TM run on cubic BiTlMg (space group F-43m, no. 216) (remark: doubtful) finished: orientationally averaged effective hole mass (harmonic average) = 0.110 mₑ
r2SCAN meta-GGA run on monoclinic BiLi2SbSe4 (space group P2/m, no. 10) finished: orientationally averaged effective hole mass (harmonic average) = 0.814 mₑ
r2SCAN meta-GGA run on rhombohedral TiSrCl6 (space group R-3m, no. 166) finished: orientationally averaged effective hole mass (harmonic average) = 3.455 mₑ
HISS run on Cu2MnI4 (space group I-42m) finished: orientationally averaged effective hole mass (harmonic average) = 0.691 mₑ, largest local magnetic moment (spin contribution) = 4.684 Bohr magnetons
r2SCAN meta-GGA run on monoclinic HfCu2Se3 (space group P21/m, no. 11) finished: orientationally averaged effective hole mass (harmonic average) = 0.414 mₑ
SCAN+rVV10 run on rhombohedral AlGa2B2P5 (space group R3m, no. 160) finished: orientationally averaged effective hole mass (harmonic average) = 0.315 mₑ
HISS run on In4AlP5 (space group Imm2) finished: orientationally averaged effective hole mass (harmonic average) = 0.266 mₑ
GGA-PBEsol run on tetragonal PdKCsH2 (space group I4mm, no. 107) finished: orientationally averaged effective hole mass (harmonic average) = 1.745 mₑ, Hill shear modulus = 5.33 GPa, E_Hill = 14.04 GPa, second-order elastic constant C11 = 27.94 GPa, second-order elastic constant C12 = 12.75 GPa
GGA-PBEsol run on monoclinic PbTl2I4 (space group C2/m, no. 12) finished: orientationally averaged effective hole mass (harmonic average) = 0.354 mₑ, Hill shear modulus = 6.81 GPa, E_Hill = 17.27 GPa, ν (Hill average) = 0.269, longitudinal sound velocity vl (polycrystalline) = 1.816 km s⁻¹
r2SCAN meta-GGA run on tetragonal CuAg2RbS2 (space group I4/mmm, no. 139) finished: orientationally averaged effective hole mass (harmonic average) = 0.791 mₑ
r2SCAN+D3(BJ) run on triclinic AuSeCl (space group P-1, no. 2) (remark: doubtful) finished: orientationally averaged effective hole mass (harmonic average) = 1.606 mₑ
vdW-DF3-opt2 run on monoclinic Sn2CdPbSe4 (space group C2/m, no. 12) (remark: doubtful: the gap is so narrow that the bands may be inverted) finished: orientationally averaged effective hole mass (harmonic average) = 0.186 mₑ
mBJ run on orthorhombic Cu2MgSiS2Se2 (space group Fmm2, no. 42) finished: orientationally averaged effective hole mass (harmonic average) = 0.803 mₑ
HISS run on trigonal InZnMoF6 (space group P312, no. 149) finished: orientationally averaged effective hole mass (harmonic average) = 2.375 mₑ, largest local magnetic moment (spin contribution) = 2.033 Bohr magnetons
r2SCAN meta-GGA run on rhombohedral HfTeH2 (space group R3m, no. 160) finished: orientationally averaged effective hole mass (harmonic average) = 0.270 mₑ
WC run on rhombohedral NbAu3S3Te (space group R3m, no. 160) finished: orientationally averaged effective hole mass (harmonic average) = 0.468 mₑ
r2SCAN+D4 run on monoclinic Ga4InAgTe3SSe4 (space group Cm, no. 8) (remark: doubtful) finished: orientationally averaged effective hole mass (harmonic average) = 0.637 mₑ
DFT-LDA run on InAl4P5 (space group I-4) finished: orientationally averaged effective hole mass (harmonic average) = 0.316 mₑ, Hill shear modulus = 45.94 GPa, E_Hill = 116.8 GPa, second-order elastic constant C11 = 136.8 GPa, second-order elastic constant C12 = 53.97 GPa
r2SCAN+D3(BJ)-ATM run on trigonal MoAl2Sr3O9 (space group P-3m1, no. 164) finished: orientationally averaged effective hole mass (harmonic average) = 1.124 mₑ
r2SCAN+SOC run on tetragonal AlGa2InSb4 (space group I-4, no. 82) finished: orientationally averaged effective hole mass (harmonic average) = 0.070 mₑ
r2SCAN meta-GGA run on rhombohedral ZnHg3S3Te (space group R3m, no. 160) (remark: doubtful: the gap is so narrow that the bands may be inverted) finished: orientationally averaged effective hole mass (harmonic average) = 0.092 mₑ
WC run on RbY2AgS4 (space group P-6m2) finished: orientationally averaged effective hole mass (harmonic average) = 1.482 mₑ
r2SCAN+D3(BJ) run on monoclinic La4S2TeSeH4 (space group C2/m, no. 12) finished: orientationally averaged effective hole mass (harmonic average) = 0.758 mₑ
PBEsol+SOC run on Na2AlInH8 (space group Amm2) (remark: doubtful) finished: orientationally averaged effective hole mass (harmonic average) = 1.304 mₑ